Calculated properties

When Mn_Co (site 1 of 5) in Fe3Co5Pt8 [#38] (x_Mn = 20%) is calculated with PBEsol, the DOS within ~0.4 eV of EF is 1.020 states/eV per atom, the degree of spin polarisation around EF is -38.21 %, the total magnetization of the cell is 22.36 Bohr magnetons and the max. atomic spin moment ms is 3.340 Bohr magnetons.

We ran r2SCAN on a neutral Al-on-Hf antisite in HfAl3 [C2/m] (32-atom cell) and found that its DOS within ~0.4 eV of EF is 0.288 states/eV per atom.

We ran PBE on neutral V_Si (site 4 of 6) in ordered Hf0.25Zr0.25Ti0.5Si2 [#38] (36-site supercell) and found that its DOS within ~0.4 eV of EF is 0.288 states/eV per atom.

We ran PBEsol on neutral H_i in WRe2 [#164] (24-site supercell) and found that its DOS within ~0.4 eV of EF is 0.821 states/eV per atom.

We ran PBEsol on ordered Ta0.8Nb0.2N [#38] and found that its DOS within ~0.4 eV of EF is 0.072 states/eV per atom.

When an atomically thin sheet of Ta3SeS5 is calculated with PBE, the DOS within ~0.4 eV of EF is 0.430 states/eV per atom.

We ran PBEsol on Cd_Pd (next to 2 Pd, 2 Pt and 6 Si) in IrPtPd2Si4 [#6] (x_Cd = 12.5%) and found that its DOS within ~0.4 eV of EF is 0.243 states/eV per atom.

We ran PBEsol on S_P in LiCu2P2 [#139] (x_S = 25%) and found that its DOS within ~0.4 eV of EF is 0.214 states/eV per atom.

We ran r2SCAN on Sc2BC2 [#139] and found that its DOS within ~0.4 eV of EF is 0.343 states/eV per atom.

We ran PBEsol on Cl_N in Nb2Cr2CN [#99] (on 1 of 4 sublattice sites) and found that its DOS within ~0.4 eV of EF is 0.531 states/eV per atom.

We ran PBEsol on Ag_Pd in FePdSi4 [#166] (on 1 of 4 sublattice sites) and found that its DOS within ~0.4 eV of EF is 0.387 states/eV per atom.

We ran LDA on Bi_Se (next to 2 Ti and 1 Zr) in ordered Zr0.5Ti0.5Se2 [#10] (doped with 25% bismuth and biaxially strained by -1.5% in the (100) plane) and found that its DOS within ~0.4 eV of EF is 0.554 states/eV per atom.